Simulation summary

Compound & Symmetry & Functional & Remark & Result \\
\hline
Ce$_{3}$Au$_{2}$Bi$_{2}$Sb & P6$_{3}$/mmc & r2SCAN+rVV10 & the magnetic order is undecided & maximum on-site magnetic moment 1.08 μB; spontaneous magnetization 0.05 T; abs(P(E$_{F}$)) 15 %; energy of the lowest non-ferromagnetic order relative to the ferromagnetic state -28 meV per magnetic atom \\
Fe$_{7}$Al$_{3}$ & R$\bar{3}$m & r2SCAN & - & maximum on-site magnetic moment 2.69 μB; spontaneous magnetization 1.63 T; abs(P(E$_{F}$)) 65 %; energy of the lowest non-ferromagnetic order relative to the ferromagnetic state 24 meV per magnetic atom \\
Hf$_{2}$TaMn$_{3}$ & P6$_{3}$/mmc & r2SCAN & - & maximum on-site magnetic moment 2.87 μB; spontaneous magnetization 0.00 T; abs(P(E$_{F}$)) 0.00 %; energy of the lowest non-ferromagnetic order relative to the ferromagnetic state -45 meV per magnetic atom \\
PbMnO(BO$_{3}$) & Pnma & r2SCAN & - & maximum on-site magnetic moment 3.25 μB; spontaneous magnetization 0.54 T; energy of the lowest non-ferromagnetic order relative to the ferromagnetic state 3 meV per magnetic atom \\
Hf$_{3}$Co$_{8}$Ga & R3m & r2SCAN & - & maximum on-site magnetic moment 1.48 μB; spontaneous magnetization 0.68 T; abs(P(E$_{F}$)) 57 %; energy of the lowest non-ferromagnetic order relative to the ferromagnetic state 45 meV per magnetic atom \\
Mg30FeVO32 & P4/mmm & r2SCAN+U & the magnetic order is undecided & maximum on-site magnetic moment 3.45 μB; spontaneous magnetization 0.14 T; energy of the lowest non-ferromagnetic order relative to the ferromagnetic state 0.0 meV per magnetic atom \\
MgCrTi(PO$_{4}$)$_{3}$ & R3c & r2SCAN+U & the magnetic order is undecided & maximum on-site magnetic moment 2.38 μB; spontaneous magnetization 0.16 T; energy of the lowest non-ferromagnetic order relative to the ferromagnetic state 0.0 meV per magnetic atom \\
Ti$_{6}$IrGa & Pm$\bar{3}$ & r2SCAN & - & maximum on-site magnetic moment 0.44 μB; spontaneous magnetization 0.33 T; abs(P(E$_{F}$)) 16 %; energy of the lowest non-ferromagnetic order relative to the ferromagnetic state 7 meV per magnetic atom \\